First-principles data

Formula & Symmetry & Method & Energy of mixing from AlP and GaP in the F-43m structure [meV/atom] \\
\hline
Al3GaP4 & P-43m & PET-OMAD-S+D3(BJ) (machine-learned potential) & 3.087 \\
Al1 Ga3 P4 & #215 & PBE & 2.328 \\
Al1 Ga1 P2 & #115 & PBEsol & 4.162 \\